Simulation summary

Crystal  Symmetry  Theory  Enthalpy of formation [eV atom⁻¹]
manganese iron carbide (MnFe<sub>3</sub>C)  Pm-3m, no. 221  OFR2  0.11